When Mg₆Au₅Sn (Immm) is calculated with r²SCAN, the nearest neighbours (Mg–Au) is 2.79 Å and the nearest neighbours (Mg–Sn) is 2.97 Å.
When Sc₂Fe₃Ir (P6₃/mmc) is calculated with r²SCAN, the nearest neighbours (Fe–Fe) is 2.44 Å, the nearest neighbours (Fe–Ir) is 2.57 Å and the nearest neighbours (Sc–Ir) is 2.93 Å.
We ran r²SCAN on Dy₃Ni₆Si₂ (Im-3m) and found that its nearest neighbours (Ni–Si) is 2.39 Å and its nearest neighbours (Dy–Ni) is 2.79 Å.
We ran r2SCAN+rVV10 on C₁₅H₁₀Cl₂O₂ (P-1) and found that its nearest neighbours (H–O) is 0.99 Å, its nearest neighbours (C–H) is 1.08 Å, its nearest neighbours (C–O) is 1.24 Å, its nearest neighbours (C–C) is 1.36 Å and its nearest neighbours (C–Cl) is 1.72 Å.
When Sr₁₀Fe₁₀O₂₇ (Pmm2) is calculated with r2SCAN+U, the nearest neighbours (Fe–O) is 1.82 Å and the nearest neighbours (Sr–O) is 2.59 Å.
We ran r²SCAN on SrAgSn₂ (Cmcm) and found that its nearest neighbours (Ag–Sn) is 2.94 Å and its nearest neighbours (Sr–Sn) is 3.33 Å.
When Mg2PdAu5 (Pbam) is calculated with r²SCAN, the nearest neighbours (Mg–Au) is 2.81 Å, the nearest neighbours (Mg–Pd) is 2.84 Å, the nearest neighbours (Pd–Au) is 2.86 Å and the nearest neighbours (Au–Au) is 2.87 Å.
We ran r2SCAN+U on LiV2O2(BO3) (P21/c) and found that its nearest neighbours (B–O) is 1.33 Å, its nearest neighbours (V–O) is 1.90 Å and its nearest neighbours (Li–O) is 2.09 Å.